When monoclinic Y₆P₂As₃Sb [C2/m, monoclinic] is calculated with PET-OMat-S (machine-learned potential), the bulk modulus is 72 GPa.
We ran optB86b-vdW on SrScSb [P4/nmm] and found that its DOS near E_F (about ±0.4 eV) is 1.170 states/eV per atom.
We ran HSE06 on monoclinic YBi₂Cu₃O₆ [C2/m, monoclinic] (remark: doubtful: the cell and its end members may not have kept one structure) and found that its YCuO₂–BiCuO₂ mixing energy (R-3m endmembers as reference) is -10.55 meV atom⁻¹.
We ran HSE06 on a (110)-oriented slab of TiRu₂Si (about 15 Å thick, with Ge for the outermost Si) and found that its computed energy band gap is 0.00 eV.
When the (100) surface of Mg2MnSe3 [Imm2] (4.2 Å film) is calculated with r²SCAN (remark: not the ground state), the E_vac − E_CBM is 3.48 eV.
When Li_Ag (10-fold site) in triclinic SrAg₈Ga₄ [P-1, triclinic] (1 in 16) is calculated with r2SCAN+D4 (remark: doubtful: it includes the strain energy of another functional's geometry), the substitutional energy is -0.46 eV.
We ran M11 on AgNCO [P21/m] and found that its optical absorption threshold at 10 per micron is 8.967 eV, its reflectance R at λ = 589 nm is 6.849 %, its 589 nm refractive index is 1.709, its extinction coefficient k at 589 nm is 0.000, its 193 nm refractive index is 1.879 and its extinction coefficient k at 193 nm is 0.000.
When V_As× (next to 4 Al) in rhombohedral Ga₃Al₅P₄As₄ [R3m, rhombohedral] (48-atom cell, from the pure elements) is calculated with r²SCAN, the formation energy is 4.39 eV.
We ran HSE06 on V_Ta× in tetragonal HfTa₂Si₂ [P4/mbm, tetragonal] (30-atom cell) and found that its DOS near E_F (about ±0.4 eV) is 0.247 states/eV per atom.
When Hg_Al (next to 8 Al, 3 Mo and 1 W) in monoclinic WMo₂Al₈ [C2/m, monoclinic] (1 in 24) is calculated with EV93, the DOS near E_F (about ±0.4 eV) is 0.285 states/eV per atom.
When tetragonal Zn₄SiGeO₈ [I-4, tetragonal] is calculated with HSE06+BSE, the reflectance R at λ = 589 nm is 9.207 % and the 589 nm refractive index is 1.871.
We ran HSE06 on a (010) slab of monoclinic InGaSe₃ [Cc, monoclinic] (6.0 Å film) and found that its E_vac − E_CBM is 4.06 eV.
We ran GGA-PBEsol on tetragonal BaAuAl₂Ge [I4mm, tetragonal] and found that its DOS near E_F (about ±0.2 eV) is 0.304 states/eV per atom, its G_H is 40.43 GPa, its Young's modulus (Voigt–Reuss–Hill average) is 102.0 GPa, its elastic tensor component C11 is 110.6 GPa, its elastic tensor component C12 is 51.92 GPa and its elastic tensor component C13 is 51.57 GPa.
When Se_O (site 1 of 3) in γ-trititanium pentoxide (1 in 20) is calculated with PBEsol+U (remark: doubtful: the average over energy may be far from the value at the Fermi level itself, and can even change the other way), the DOS near E_F (about ±0.4 eV) is 0.450 states/eV per atom.
When monoclinic CsTl₃K₄S₄ [Pm, monoclinic] is calculated with r²SCAN, the hole conductivity effective mass (directional harmonic mean) is 1.899 m_0 and the median energy of optical transitions is 4.633 eV.
We ran HSE06 on Hf_Zr in cubic Zr₆GaBi [Pm-3, cubic] (1 in 24) and found that its substitutional energy is 0.22 eV.